## orthorhombic ZnBeTe₂ (Pmn2₁, No. 31), conduction electrons
r²SCAN + SOC results
Seebeck coefficient α for a doping density of 1e+18/cm³ at 600 K: -661 μV K⁻¹
Seebeck coefficient α for a doping density of 1e+19/cm³ at 600 K: -464 μV K⁻¹
Seebeck coefficient α for a doping density of 1e+20/cm³ at 600 K: -271 μV K⁻¹
Seebeck coefficient α for a doping density of 1e+21/cm³ at 600 K: -104 μV K⁻¹

## monoclinic LiUO₂(BO₃) (P2₁/c, No. 14)
r2SCAN results
c_V(298 K): 0.410 J/(g K)

## triclinic Sc₄Zr₃O₁₂ (P1, No. 1)
r2SCAN results
electron Fröhlich parameter α_e: 5.34
E_b (electron polaron): 442 meV
mean energy of the longitudinal polar phonons: 76 meV

## Sr3Ga3Ge2NbO14 (P321)
r2SCAN results
maximum polar-mode LO frequency ω_LO: 833 1/cm